When trigonal ordered Mg₀.₅Hg₀.₅S in P3m1, no. 156 is calculated with SevenNet-0 (machine-learned potential), the shear modulus (Hill average) is 15.64 GPa, the Young's modulus (Hill average) is 42.46 GPa, the elastic constant C11 is 71.85 GPa, the elastic constant C12 is 43.41 GPa, the elastic constant C13 is 34.51 GPa and the elastic constant C33 is 77.47 GPa. We ran SevenNet-l3i5+D3(BJ) (machine-learned potential) on tetragonal ZnPbP₂ in I-42d, no. 122 and found that its shear modulus (Hill average) is 22.20 GPa, its Young's modulus (Hill average) is 58.76 GPa, its elastic constant C11 is 71.99 GPa, its elastic constant C12 is 44.29 GPa, its elastic constant C13 is 46.06 GPa and its elastic constant C33 is 84.28 GPa. When hexagonal Na₂Be₂PAs in P-6m2, no. 187 is calculated with N12, the shear modulus (Hill average) is 40.33 GPa, the Young's modulus (Hill average) is 96.33 GPa, the elastic constant C11 is 177.4 GPa, the elastic constant C12 is 39.04 GPa and the elastic constant C13 is 10.94 GPa. When Rb4SeTe in R-3m is calculated with vdW-DF3-opt1, the shear modulus (Hill average) is 5.88 GPa, the Young's modulus (Hill average) is 15.59 GPa, the elastic constant C11 is 22.26 GPa, the elastic constant C12 is 11.11 GPa and the elastic constant C13 is 11.37 GPa. When hexagonal Zr₄SnC₂As in P-6m2, no. 187 is calculated with PET-OMAD-S (machine-learned potential), the shear modulus (Hill average) is 81.41 GPa, the Young's modulus (Hill average) is 204.1 GPa, the elastic constant C11 is 224.8 GPa, the elastic constant C12 is 83.29 GPa, the elastic constant C13 is 97.60 GPa and the elastic constant C33 is 235.8 GPa. When Al2BP2As in I-4m2 is calculated with PET-OMat-S (machine-learned potential), the shear modulus (Hill average) is 52.56 GPa, the Young's modulus (Hill average) is 132.6 GPa, the elastic constant C11 is 166.1 GPa, the elastic constant C12 is 36.40 GPa, the elastic constant C13 is 65.61 GPa and the elastic constant C33 is 172.0 GPa. When monoclinic Cd₃ZnS₃Te in Pm, no. 6 is calculated with MACE-MPA-0+D3(BJ) (machine-learned potential), the shear modulus (Hill average) is 15.21 GPa, the Young's modulus (Hill average) is 41.75 GPa, the Poisson's ratio (Hill average) is 0.372, the longitudinal speed of sound in a polycrystal is 3.858 km/s, the transverse speed of sound in a polycrystal is 1.741 km/s and the elastic Debye temperature is 197.6 K. When trigonal Ba₂SnTe₃ in P-3m1, no. 164 is calculated with PET-OMat-S (machine-learned potential), the shear modulus (Hill average) is 17.19 GPa, the Young's modulus (Hill average) is 43.57 GPa, the elastic constant C11 is 51.33 GPa, the elastic constant C12 is 15.89 GPa, the elastic constant C13 is 24.67 GPa and the elastic constant C33 is 48.39 GPa. We ran PET-OMAD-S (machine-learned potential) on tetragonal ScNi₂Si₂ in I4/mmm, no. 139 and found that its shear modulus (Hill average) is 54.72 GPa, its Young's modulus (Hill average) is 146.1 GPa, its elastic constant C11 is 209.1 GPa, its elastic constant C12 is 86.46 GPa, its elastic constant C13 is 133.1 GPa and its elastic constant C33 is 223.5 GPa. We ran LDA on monoclinic CsTlK₂I₄ in P2/m, no. 10 and found that its shear modulus (Hill average) is 6.94 GPa, its Young's modulus (Hill average) is 18.26 GPa, its Poisson's ratio (Hill average) is 0.316, its longitudinal speed of sound in a polycrystal is 2.403 km/s and its transverse speed of sound in a polycrystal is 1.246 km/s. When trigonal Ba₂SrCaTa₂O₉ in P-3m1, no. 164 is calculated with PBEsol, the shear modulus (Hill average) is 70.41 GPa, the Young's modulus (Hill average) is 180.0 GPa, the elastic constant C11 is 224.3 GPa, the elastic constant C12 is 100.3 GPa, the elastic constant C13 is 89.01 GPa and the elastic constant C33 is 213.0 GPa. We ran PET-OMat-S (machine-learned potential) on trigonal Ga₂AlBAs₄ in P3m1, no. 156 and found that its shear modulus (Hill average) is 43.30 GPa, its Young's modulus (Hill average) is 107.9 GPa, its elastic constant C11 is 125.8 GPa, its elastic constant C12 is 44.34 GPa, its elastic constant C13 is 32.40 GPa and its elastic constant C33 is 170.9 GPa. We ran PET-MAD-S 1.6 (machine-learned potential) on orthorhombic ordered GaP₀.₈Sb₀.₂ in Imm2, no. 44 and found that its shear modulus (Hill average) is 44.89 GPa, its Young's modulus (Hill average) is 111.2 GPa, its Poisson's ratio (Hill average) is 0.239, its Vickers hardness (empirical estimate) is 6.778 GPa, its longitudinal speed of sound in a polycrystal is 5.366 km/s and its transverse speed of sound in a polycrystal is 3.142 km/s. We ran PET-MAD-S 1.6+D3(BJ) (machine-learned potential) on trigonal Cs₂ScLuS₄ in P-3m1, no. 164 and found that its shear modulus (Hill average) is 28.66 GPa, its Young's modulus (Hill average) is 72.23 GPa, its elastic constant C11 is 88.11 GPa, its elastic constant C12 is 31.97 GPa, its elastic constant C13 is 27.42 GPa and its elastic constant C33 is 102.2 GPa. We ran PET-OMat-S (machine-learned potential) on cubic V₂Rh in Fd-3m, no. 227 and found that its shear modulus (Hill average) is 96.50 GPa, its Young's modulus (Hill average) is 248.2 GPa, its elastic constant C11 is 286.4 GPa, its elastic constant C12 is 146.6 GPa, its elastic constant C44 is 119.8 GPa and its Poisson's ratio (Hill average) is 0.286. When ZrMo3B4 in Pmm2 is calculated with PET-OMat-S (machine-learned potential), the shear modulus (Hill average) is 161.3 GPa, the Young's modulus (Hill average) is 398.2 GPa, the Poisson's ratio (Hill average) is 0.234, the longitudinal speed of sound in a polycrystal is 7.676 km/s, the transverse speed of sound in a polycrystal is 4.522 km/s and the elastic Debye temperature is 668.6 K.